{"formula": "TaNdNaKO5", "sg": "P4/nmm", "xc": "r2SCAN", "highest polar longitudinal frequency [cm-1]": 850}
{"formula": "Ag2N4H12SO4", "sg": "P-42_1c", "xc": "r²SCAN and r²SCAN+rVV10", "highest polar longitudinal frequency [cm-1]": 3444}
{"formula": "NiFeO3", "sg": "R3", "xc": "r²SCAN+U and HSE06", "highest polar longitudinal frequency [cm-1]": 618}
{"formula": "CuSO4·H2O", "sg": "P-1", "xc": "r²SCAN and HSE06", "highest polar longitudinal frequency [cm-1]": 3491}
{"formula": "spinel In2CdO4", "xc": "r2SCAN", "highest polar longitudinal frequency [cm-1]": 564}
{"formula": "CrFeMg14O16", "sg": "Pmmm", "xc": "r²SCAN+U and HSE06", "highest polar longitudinal frequency [cm-1]": 711}
{"formula": "InCuSiSe4", "sg": "I-4", "xc": "r²SCAN and r²SCAN+rVV10", "highest polar longitudinal frequency [cm-1]": 432}
{"formula": "AgSO3F", "sg": "P2_1", "xc": "r2SCAN", "highest polar longitudinal frequency [cm-1]": 1328}